We ran PBE+U on the europium cadmium phosphide Eu$_2$CdP$_2$ (Cmc2$_1$, no. 36) and found that its total magnetic moment per atom is 2.80 μB/atom. We ran HSE06 on an atomically thin sheet of MoS$_2$ (molybdenum(IV) sulfide) and found that its conduction band minimum below the vacuum level is 4.00 eV.